Simulation summary

compound  symmetry  case  functional  result
Sr6ZrO8  Fm-3m  at 8 GPa  DFT-r2SCAN  volume 16.3 Å³/atom
TeSeO6  R-3, #148  +2.4% uniaxial strain along [0001]  DFT-r2SCAN  lattice constant a 4.744 Å; lattice constant c 12.94 Å; density 5.977 g/cm³; mean distance to the nearest neighbour 1.819 Å; shortest distance from O to its first shell of neighbours 1.802 Å; longest distance from O to its first shell of neighbours 1.938 Å
Rb6OTe2  P-3m1, #164  -  r²SCAN+D3(BJ)-ATM  volume 36.4 Å³/atom
ScAg2Ga2  I4/mmm, #139  -  PET-MAD-S 1.6 (machine-learned potential)  lowest optical phonon at the zone centre (negative if imaginary) 81.58 cm⁻¹